| compound | system | theory | remark | lower bound on log10 of the oxidized Mo:SiOCH uptake-rate ratio at 150 °C | lower bound on log10 of the oxidized Mo:SiOCH uptake-rate ratio at 250 °C | lower bound on log10 of the oxidized Mo:SiOCH uptake-rate ratio at 350 °C | upper bound on log10(rox-Mo/r_SiOCH) at 150 °C | upper bound on log10(rox-Mo/r_SiOCH) at 250 °C | upper bound on log10(rox-Mo/r_SiOCH) at 350 °C |
|---|---|---|---|---|---|---|---|---|---|
| amorphous MoO3 with 4.1 OH per nm² (a model of molybdenum's native oxide) versus methylated amorphous SiO2 (a model of SiOCH), with 2.8 Si-CH3 and 1.4 OH per nm² | initial uptake of tricarbonyl(2,3-dimethylbutadiene)ruthenium with no inhibitor, partial pressure of the precursor: 10 Pa | transition-state theory on r²SCAN+rVV10 (no better than guessing on published processes) | this method missed its lab check on sticking probabilities; first steps on ideal surfaces, not a film's selectivity; one patch of a glass that a learned potential made; the limits are for a further step that takes 1 s or no time; the slab may have a lower form; this approach missed its lab check on selectivity; uptake on SiOCH may be too low; uptake on oxidised Mo is rough | 7.2 | 5.5 | 4.9 | 10.5 | 10.3 | 10.2 |